DFT results

[r2SCAN molecular dynamics] Cl-modified Mo(110) (3.6 Cl nm⁻² added to the bare surface), recoil ejection of MoCl from the surface, whole MoCl group kicked away from the surface along its normal, ligands shared with neighbours included, 10 Mo-Mo and 2 Cl-Mo surface bonds, Mo 1.92 Å below the topmost atom, 0.84 nm² slab cell at 0 K, single trajectory, 9.604 eV recoil: outward normal displacement Δz of MoCl at 15.01 fs = 0.55 Å, outward normal displacement Δz of MoCl at 30.72 fs = 1.07 Å, outward normal displacement Δz of MoCl at 48.08 fs = 1.58 Å, outward normal displacement Δz of MoCl at 64.49 fs = 2.01 Å, outward normal displacement Δz of MoCl at 86.3 fs = 2.51 Å, outward normal displacement Δz of MoCl at 113.36 fs = 3.02 Å